Calculated properties

SevenNet-l3i5 (machine-learned potential) run on WPd2NiGe2 (P-4m2, #115), P = 6 GPa finished: volume = 14 A^3/atom
GW (G0W0 from HSE06) run on Ga3AlPAs3 (Pmm2) finished: calculated E_g^dir = 2.197 eV
rVV10 run on C4H12F4O2Se2Sn2 (P-1), at 2 GPa finished: reciprocal of the direction-averaged inverse hole effective mass = 2.037 m₀
DFT-PBEsol run on Ta4Ga3Al (Pmm2, #25), uniaxial strain ∥ [001]: +1.5% finished: density of states within about 0.2 eV of the Fermi energy = 0.242 states/eV per atom, energy difference ΔE with respect to the unstrained lattice = 2.464 meV atom⁻¹, uniaxial stress (+ tensile, − compressive) = 3.154 GPa